First-principles data

Crystal & System & Functional & Remark & +1/0 CTL relative to the Si₀.₇₅Ge₀.₂₅ VBM [eV] \\
\hline
S on Si's site with added H near the interface of SiO2 on Si0.75Ge0.25(001) strained to Si & depth in Si₀.₇₅Ge₀.₂₅ = 3.9 Å, relative to interface 1 & r2SCAN meta-GGA & one site in one model; the same calculation in HSE06 missed its lab check & 0.45 \\